Computed values

Task: estimate the r²SCAN result for dolomite (CaMgC2O6) (uniaxial strain ∥ [0001]: +0.5%).
Answer: energy difference ΔE with respect to the unstrained lattice 0.028 meV per atom and applied uniaxial stress (σ > 0 for tension) 0.446 GPa

Task: estimate the GGA-PBEsol result for SnGe3Si6 (space group Imm2) (-3% biaxial strain in the (100) plane).
Answer: energy difference ΔE with respect to the unstrained lattice 19.44 meV per atom and average in-plane stress (tensile positive) -4.595 GPa

Task: estimate the PET-OMAD-S (machine-learned potential) result for B3 BeTe ([110]–[001] shear strain: +2.25%).
Answer: energy difference ΔE with respect to the unstrained lattice 1.656 meV per atom and shear stress 1.083 GPa

Q: What does r2SCAN+rVV10 give for triclinic CaZrPbO5 (space group P-1, triclinic) (uniaxial strain ∥ [100]: -1.2%)?
A: The energy difference ΔE with respect to the unstrained lattice is 0.907 meV per atom and the applied uniaxial stress (σ > 0 for tension) is -1.712 GPa.

Q: What does r²SCAN give for rhombohedral ordered AlP0.6As0.4 (space group R3m, rhombohedral) (+2.4% (0001) biaxial strain)?
A: The energy difference ΔE with respect to the unstrained lattice is 14.09 meV per atom and the average in-plane stress (tensile positive) is 4.249 GPa.

Q: What does r²SCAN give for trigonal Sc2O2S (space group P-3m1, trigonal) (uniaxial strain ∥ [0001]: -3%)?
A: The energy difference ΔE with respect to the unstrained lattice is 7.965 meV per atom and the applied uniaxial stress (σ > 0 for tension) is -6.066 GPa.

Q: What does GGA-PBEsol give for orthorhombic SrSc2O4 (space group Ama2, orthorhombic) (+1% (010) biaxial strain)?
A: The energy difference ΔE with respect to the unstrained lattice is 1.003 meV per atom and the average in-plane stress (tensile positive) is 0.962 GPa.

Task: estimate the PET-OMAD-S+D3(BJ) (machine-learned potential) result for cubic AlN (space group Fm-3m, cubic) (-1% (111) biaxial strain).
Answer: energy difference ΔE with respect to the unstrained lattice 3.858 meV per atom and average in-plane stress (tensile positive) -7.728 GPa